Computed values

stannite Cu2HgSiTe4 (temperature: 300) was studied in derived from AMSET without the carriers' screening of phonons (r²SCAN's bands fitted to HSE06's, with spin-orbit coupling), and from the phonons' Boltzmann equation (r²SCAN+rVV10), where its figure of merit zT at 300 K and optimal hole doping, with κ_l from first principles equals 0.15.
Sn3S4 (space group C2/m, no. 12) was studied in derived from AMSET without the carriers' screening of phonons (r²SCAN's bands fitted to HSE06's, with spin-orbit coupling), and from the phonons' Boltzmann equation (r²SCAN+rVV10), where its figure of merit zT at 300 K and optimal hole doping, with κ_l from first principles equals 0.09.
Ag3Au3Nb2Te8 (space group R3m, no. 160) (temperature: 300) was studied in derived from AMSET without the carriers' screening of phonons (r²SCAN's bands fitted to HSE06's, with spin-orbit coupling), and from the phonons' Boltzmann equation (r²SCAN+rVV10), where its figure of merit zT at 300 K and optimal hole doping, with κ_l from first principles equals 0.21.
Within derived from AMSET without the carriers' screening of phonons (r²SCAN's bands fitted to HSE06's, with spin-orbit coupling), and from the phonons' Boltzmann equation (r²SCAN+rVV10), Ag3CuSi2Te6 (space group P1, no. 1) (temperature: 300, bands: hse06, carriers: holes, doping: 19) is found to have a figure of merit zT at 300 K and optimal hole doping, with κ_l from first principles of 0.39.
Cu2HgSiTe3S (space group Cm) was studied in derived from AMSET without the carriers' screening of phonons (r²SCAN's bands fitted to HSE06's, with spin-orbit coupling), and from the phonons' Boltzmann equation (r²SCAN+rVV10), where its figure of merit zT at 300 K and optimal hole doping, with κ_l from first principles equals 0.12.
ordered Sn0.25Ge0.5Si0.25 (space group I-42d, no. 122) was studied in derived from AMSET without the carriers' screening of phonons (r²SCAN's bands fitted to HSE06's, with spin-orbit coupling), and from the phonons' Boltzmann equation (r²SCAN), where its figure of merit zT at 300 K and optimal hole doping, with κ_l from first principles equals 0.04.